Simulation summary

compound & space group & case & method & result \\
\hline
ordered Ba$_{0.5}$Sr$_{0.5}$Se$_{0.75}$Te$_{0.25}$ & I4/mmm & at 4 GPa & DFT-HSE06 & calculated minimum direct band gap 2.417 eV; directionally averaged hole effective mass (harmonic mean) 0.393 m_0 \\
SiSb$_{4}$Se$_{7}$ & P$\bar{3}$m1 & - & DFT-HSE06 & calculated minimum direct band gap 0.306 eV \\
SiGe2 & C2221 & - & DFT-PBEsol & calculated minimum direct band gap 0.643 eV \\
In3Al2P4As & R3m & - & DFT-HSE06 & calculated minimum direct band gap 1.628 eV \\
GaAl2P3 & P3m1 & - & WC & calculated minimum direct band gap 2.045 eV \\
MgCdSSe & R3m & -1.5% uniaxial strain along [0001] & DFT (LDA) & calculated minimum direct band gap 1.182 eV \\
MgHg7Te8 & I-42m & - & r²SCAN0 & calculated minimum direct band gap 0.896 eV \\
zinc gallium tin oxide ZnGa$_{2}$SnO$_{6}$ & R3 & - & DD-r²SCANH & calculated minimum direct band gap 4.692 eV; median energy of optical excitations 12.36 eV \\